1. NBrCl (P-1): rVV10 formation energy -0.2 eV/atom
2. IrO4Ru (P-421m), 2 + 2 superlattice: DFT-PBEsol formation energy -1.0 eV/atom
3. C4Mo2NbSi (P3m1): optB86b-vdW formation energy 0.1 eV/atom
4. Bi2Mg2Zn (P3m1): DFT-PBEsol formation energy -0.1 eV/atom
5. AsGe5Nb3 (C2): r2SCAN+SOC formation energy -0.3 eV/atom
6. Au2SrTe2 (P-3m1): PET-MAD-S 1.6 (machine-learned potential) (remark: doubtful: it includes the strain energy of another functional's geometry) formation energy -0.8 eV/atom
7. In2Ga5P6Sb (R3m): DFT-HSE06 formation energy -0.4 eV/atom
8. F6HfInNa (P312): PET-MAD-S 1.6 (machine-learned potential) formation energy -3.3 eV/atom
9. Ag2GeSiTe4 (Fmm2): DFT-PBEsol formation energy 0.0 eV/atom
10. AlAs3PSb3 (R3m): DFT (LDA) formation energy 0.1 eV/atom
11. La3Lu3Bi2O6 (Cm): DFT-PBEsol formation energy -2.8 eV/atom
12. beta1-Cu3Al (Fm-3m): RPA@r2SCAN formation energy -0.2 eV/atom; vs measured: Cu3Al (phase not stated): formation enthalpy = -16.8 kcal/mol (298 K)
13. RbNa2As (R-3m): DFT-PBEsol formation energy -0.3 eV/atom
14. SrHOBr (P63mc): SevenNet-l3i5 (machine-learned potential) formation energy -2.0 eV/atom
15. Au3CuSb8 (C2/m): r2SCAN+SOC formation energy 0.0 eV/atom
16. Al4AsN3 (R-3m): SOGGA formation energy -0.8 eV/atom
17. MoNb2TaW2 (Cmmm): MACE-MPA-0 (machine-learned potential) formation energy -0.1 eV/atom
18. Ba2O5Sc2 (P4/mmm): BLYP formation energy -3.3 eV/atom
19. AlAu2Ta (P63/mmc): vdW-DF2 formation energy 0.1 eV/atom
20. Mg2O3Zn (Cc): DFT-PBEsol formation energy -2.2 eV/atom
21. B2N5Sc3 (R3m): MACE-MPA-0 (machine-learned potential) formation energy -0.9 eV/atom
22. AlNbTi (P63/mmc): RPA@r2SCAN formation energy -0.3 eV/atom
23. Mg2Ni2Y (I4/mmm): DFT-HSE06 formation energy -0.2 eV/atom
24. Ca2LiNSr (P4/mmm): DFT-r2SCAN formation energy -0.4 eV/atom